* Mg4Pt3 (R-3m): r2SCAN lattice constant a 4.452 angstrom, unit-cell edge length c 21.27 angstrom
* Au5Pd5Sr2 (Pmmm), In substituting for Au (InAu) (12-fold site), substituted fraction x = 1/10: r2SCAN lattice constant a 4.441 angstrom, lattice constant b 5.593 angstrom, unit-cell edge length c 9.730 angstrom, average distance from the impurity site to the 12 nearest atoms 3.019 angstrom, relative variation of the volume per atom 1.028 %